Calculated properties

According to HSE06 hybrid DFT, Al substituting for Ga, with H added, near the a-SiO2/a-InGaZnO4 interface (depth in a-InGaZnO4 = 0.3 Å, relative to interface 1) (remark: one site in one model; not checked against measurements) has a hydrogen binding energy with respect to interstitial H 6.0 Å into amorphous InGaZnO4 (positive = bound), Fermi level at the valence-band maximum of amorphous InGaZnO4 of 0.17 eV, a H binding energy relative to interstitial H 6.0 Å into a-InGaZnO4, positive if bound, EF at midgap of a-InGaZnO4 of 0.17 eV and a binding energy relative to interstitial H 6.0 Å into amorphous InGaZnO4, bound positive, Fermi level at the amorphous InGaZnO4 conduction band edge of 0.17 eV.